Computed values

HSE06 gives monoclinic Zn$_6$TeSe$_5$ (C2) (remark: doubtful: it includes the strain energy of another functional's geometry) an energy of mixing from ZnTe and ZnSe in the P6422 structure of 14.13 meV/atom.